Simulation summary

Q: What does r2SCAN give for interstitial O next to interstitial O in monoclinic ZrO2 (P21/c) (charge +2, atom: Zr with 8 O at 2.08 to 2.35 Å, 2.2 Å from the defect)?
A: The Bader charge of Zr (ground state) is 2.66 e and the change in the Bader charge of Zr (from the perfect crystal) is 0.00 e.